[r²SCAN] Ca3YTiNb3O12 (space group Pc): ΔHf = -3.2 eV/atom
[r²SCAN] FeNb15O11 (space group P4/mmm, tetragonal): incompressibility = 228 GPa
[HSE06] Ag4RuO5 (space group P-1, triclinic): computed smallest direct band-gap energy Eg,dir = 1.36 eV, ρ = 7.06 g/cm3
[r2SCAN+U] PdTiO2 (space group Pm, monoclinic): ρ = 6.29 g/cm3, formation energy with respect to competing phases = 119 meV atom⁻¹, density of states at the Fermi level = 0.43 per eV per atom